{"compound": "ordered TiIn0.5Al0.5", "space_group": "P4/mmm, tetragonal", "method": "HSE06", "lowest optical phonon at the zone centre (negative if imaginary) [cm⁻¹]": 118.9}
{"compound": "AlRhMg2", "space_group": "P63/mmc, hexagonal", "method": "PET-OMat-S (machine-learned potential)", "lowest optical phonon at the zone centre (negative if imaginary) [cm⁻¹]": 94.82}
{"compound": "ordered Mg0.75Cd0.25F2", "space_group": "Cmmm, orthorhombic", "system": "-1.5% (100) biaxial strain", "method": "PBEsol", "lowest optical phonon at the zone centre (negative if imaginary) [cm⁻¹]": 45.15, "mean electronic relative permittivity": 2.164, "long-wavelength refractive index (mean over directions)": 1.471}
{"compound": "InMnNb", "space_group": "P63/mmc, hexagonal", "method": "r2SCAN", "lowest optical phonon at the zone centre (negative if imaginary) [cm⁻¹]": 53.21}
{"compound": "AlBaGe", "space_group": "P-6m2, hexagonal", "method": "PBEsol", "lowest optical phonon at the zone centre (negative if imaginary) [cm⁻¹]": 48.73}
{"compound": "Ge13C", "space_group": "I-4m2, tetragonal", "method": "PET-OMat-S (machine-learned potential)", "lowest optical phonon at the zone centre (negative if imaginary) [cm⁻¹]": 47.69}
{"compound": "Al4Ga3P6N", "space_group": "R3m, rhombohedral", "method": "PET-MAD-S 1.6 (machine-learned potential)", "lowest optical phonon at the zone centre (negative if imaginary) [cm⁻¹]": 47.35}
{"compound": "CoMn3Hf2", "space_group": "R-3m, rhombohedral", "method": "PET-OMat-S (machine-learned potential)", "lowest optical phonon at the zone centre (negative if imaginary) [cm⁻¹]": 116.9}
{"compound": "ZrPbN2", "space_group": "R-3m, rhombohedral", "method": "BEEF-vdW", "lowest optical phonon at the zone centre (negative if imaginary) [cm⁻¹]": -102.0}
{"compound": "CuYS2", "space_group": "C2/m, monoclinic", "method": "PET-OMAD-S (machine-learned potential)", "lowest optical phonon at the zone centre (negative if imaginary) [cm⁻¹]": 84.15}
{"compound": "C10H10F6IN2P", "space_group": "C2/m, monoclinic", "method": "SevenNet-0+D3(BJ) (machine-learned potential)", "lowest optical phonon at the zone centre (negative if imaginary) [cm⁻¹]": -61.92}
{"compound": "MoTa2Ti", "space_group": "P4/mmm, tetragonal", "method": "PET-OMat-S (machine-learned potential)", "lowest optical phonon at the zone centre (negative if imaginary) [cm⁻¹]": 87.38}